Computed values

β-gallium oxide in C2/m, complex of a nitrogen substitutional on oxygen and a germanium substitutional on gallium (NO–GeGa), charge +1, spin 1/2, on the Ga site with 4 O at a mean 1.84 Å and the O site with 3 Ga at a mean 1.87 Å, about C1 symmetry, nucleus: O with 3 Ga at 1.85 to 1.95 Å, 2.66 Å from the atom with the most spin by r2SCAN on HSE06 geometries -> ¹⁷O quadrupole coupling constant 4.90 MHz, atomic spin population (Voronoi partitioning) 0.075 electrons
anatase (titanium dioxide), vanadium substitutional on titanium, charge -1, spin 1, about C2v symmetry, nucleus: O with 2 Ti at 1.85 to 1.93 Å and 1 V at 2.01 Å, 2.01 Å from the atom with the most spin, mean of 2 alike by r2SCAN on HSE06 geometries -> ¹⁷O quadrupole coupling constant -0.96 MHz, atomic spin population (Voronoi partitioning) 0.026 electrons
polar orthorhombic hafnium oxide in Pca2₁, titanium substitutional on hafnium (TiHf), charge +2, spin 1, about C1 symmetry, nucleus: O with 2 Hf at 2.17 to 2.28 Å, 1 Ti at 2.25 Å and 1 O at 2.49 Å, with the most spin by r2SCAN on HSE06 geometries (remark: a lower, rearranged state exists; the electron may be partly the host's own) -> ¹⁷O quadrupole coupling constant -12.2 MHz, atomic spin population (Voronoi partitioning) 0.763 electrons
α-alumina, complex of a lanthanum substitutional on aluminum and a germanium substitutional on aluminum (LaAl–GeAl), charge +2, spin 1/2, about C1 symmetry, nucleus: O with 4 Al at 1.84 to 1.98 Å, 2.74 Å from the atom with the most spin by r2SCAN on HSE06 geometries -> ¹⁷O quadrupole coupling constant 2.03 MHz, atomic spin population (Voronoi partitioning) 0.032 electrons
monoclinic zirconia in P2₁/c, complex of a silicon substitutional on zirconium and a germanium substitutional on zirconium (SiZr–GeZr), charge -1, spin 1/2, about C1 symmetry, nucleus: O with 3 Zr at 2.12 to 2.19 Å, 2.57 Å from the atom with the most spin by r2SCAN on HSE06 geometries (remark: this charge is never the stable one) -> ¹⁷O quadrupole coupling constant -0.62 MHz, atomic spin population (Voronoi partitioning) 0.096 electrons
B1 magnesium oxide, complex of an oxygen-site vacancy and a nitrogen substitutional on oxygen (VO–NO), charge 0, spin 1/2, about C2v symmetry, nucleus: O with 6 Mg at 2.09 to 2.13 Å, 2.09 Å from the atom with the most spin, mean of 4 alike by r2SCAN on HSE06 geometries -> ¹⁷O quadrupole coupling constant -0.57 MHz, atomic spin population (Voronoi partitioning) 0.021 electrons
hexagonal La2O3 in P-3m1, Zn on La's site, charge +2, spin 3/2, about C3v symmetry, nucleus: O with 4 La at 2.29 to 2.47 Å, 4.93 Å from the atom with the most spin, mean of 3 alike by r2SCAN on HSE06 geometries (remark: a lower, rearranged state exists; the ground state is unsure) -> ¹⁷O quadrupole coupling constant -0.33 MHz, atomic spin population (Voronoi partitioning) 0.031 electrons
ordered Hf₀.₅Zr₀.₅O₂ in Pc, complex of a tungsten substitutional on hafnium and a nitrogen substitutional on oxygen (WHf–NO), polar orthorhombic phase, Hf and Zr in alternate (001) planes, charge 0, spin 1/2, on the O site with 2 Hf and 1 Zr at a mean 2.11 Å, about C1 symmetry, nucleus: O with 1 W at 2.01 Å, 1 Hf at 2.05 Å and 1 Zr at 2.19 Å, 2.01 Å from the atom with the most spin by r2SCAN on HSE06 geometries (remark: the sign means little, as η is near 1) -> ¹⁷O quadrupole coupling constant -2.38 MHz
zircon-type hafnium silicate, complex of hydrogen at an interstitial site and a phosphorus substitutional on silicon (Hᵢ–P_{Si}), charge -1, spin 1/2, about C1 symmetry, nucleus: O with 1 P at 1.70 Å and 2 Hf at 2.10 to 2.11 Å, 1.7 Å from the atom with the most spin by r2SCAN on HSE06 geometries (remark: this charge is never the stable one) -> ¹⁷O quadrupole coupling constant -3.60 MHz, atomic spin population (Voronoi partitioning) 0.069 electrons
alpha-quartz GeO2 in P3121, Y on Ge's site next to a vacancy of O, charge 0, spin 1/2, about C1 symmetry, nucleus: O with 2 Ge at 1.79 to 1.82 Å and 1 Y at 2.62 Å, part of the defect, 1.82 Å from the atom with the most spin by r2SCAN on HSE06 geometries (remark: this charge is never the stable one) -> ¹⁷O quadrupole coupling constant 6.68 MHz, atomic spin population (Voronoi partitioning) 0.127 electrons
bixbyite indium oxide in Ia3̄, complex of an oxygen self-interstitial and a gallium substitutional on indium (Oᵢ–Ga_{In}), charge +1, spin 1/2, on the In site with 6 O at a mean 2.19 Å, about C1 symmetry, nucleus: O with 1 Ga at 1.96 Å and 3 In at 2.18 to 2.29 Å, 2.57 Å from the atom with the most spin by r2SCAN on HSE06 geometries (remark: the sign means little, as η is near 1) -> ¹⁷O quadrupole coupling constant 2.15 MHz
alpha-quartz silica, complex of lithium at an interstitial site and a zirconium substitutional on silicon (Liᵢ–Zr_{Si}), charge 0, spin 1/2, about C2 symmetry, nucleus: O with 2 Si at 1.62 Å, 3.51 Å from the atom with the most spin, mean of 2 alike by r2SCAN on HSE06 geometries -> ¹⁷O quadrupole coupling constant -5.22 MHz, atomic spin population (Voronoi partitioning) 0.007 electrons
zircon-type ZrSiO₄, complex of a silicon-site vacancy and a fluorine substitutional on oxygen (VSi–FO), charge 0, spin 1/2, about Cs symmetry, nucleus: O with 1 O at 1.31 Å and 2 Zr at 2.17 to 2.84 Å, with the most spin, mean of 2 alike by r2SCAN on HSE06 geometries -> ¹⁷O quadrupole coupling constant -13.8 MHz, atomic spin population (Voronoi partitioning) 0.495 electrons
C-type yttrium oxide, complex of an oxygen self-interstitial and a hafnium substitutional on yttrium (Oᵢ–Hf_{Y}), charge 0, spin 1/2, on the Y site with 6 O at a mean 2.28 Å, about C1 symmetry, nucleus: O with 1 Hf at 2.14 Å and 3 Y at 2.22 to 2.34 Å, 2.51 Å from the atom with the most spin by r2SCAN on HSE06 geometries (remark: this charge is never the stable one) -> ¹⁷O quadrupole coupling constant -1.83 MHz, atomic spin population (Voronoi partitioning) 0.023 electrons
tetragonal strontium titanate in I4/mcm, ruthenium substitutional on titanium (RuTi), charge 0, spin 1, about C1 symmetry, nucleus: O with 1 Ru at 1.94 Å, 1 Ti at 1.99 Å and 2 Sr at 2.68 to 2.69 Å, 1.94 Å from the atom with the most spin by r2SCAN on HSE06 geometries (remark: some of the distortion may be the host's own) -> ¹⁷O quadrupole coupling constant -3.14 MHz, atomic spin population (Voronoi partitioning) 0.154 electrons
h-boron nitride, complex of an oxygen substitutional on nitrogen and a boron-on-nitrogen antisite defect (ON–BN), at the measured lattice, charge 0, spin 1/2, about C1 symmetry, nucleus: O with 3 B at 1.44 to 1.53 Å, part of the defect, 2.62 Å from the atom with the most spin by r2SCAN on HSE06 geometries -> ¹⁷O quadrupole coupling constant 4.45 MHz, atomic spin population (Voronoi partitioning) 0.012 electrons